Simulation summary

Crystal, Space group, Theory, Remark, Energy of formation [eV per atom]
PbS2, I4/mcm, SevenNet-l3i5 (machine-learned potential), -, -0.30
ordered W0.5Mo0.5N, Pmm2, RPBE, -, -0.24
Hf3TiCN3, P4mm, PET-OMAD-S (machine-learned potential), -, -1.72
ordered Ca0.5Sr0.5ZrO3, P4/mmm, r2SCAN, -, -3.53
Ti2HfCN2, Imm2, PBEsol, -, -1.64
W3TiS6Se2, Imm2, PBE+D3(BJ), -, -0.91
ZnTeCl, P21/m, LDA, doubtful: it includes the strain energy of another functional's geometry, -0.66
ordered KCd0.5Zn0.5As, P-6m2, PET-OMat-S (machine-learned potential), -, -0.42
Sc4CdSnC2, P-6m2, LDA, -, -0.61
NiAg3, Pm-3m, SevenNet-0 (machine-learned potential), -, 0.17
Ta6V4Au5, P42/mnm, PBE, -, 0.00
Ag2NiSn, Fm-3m, PBEsol, -, 0.14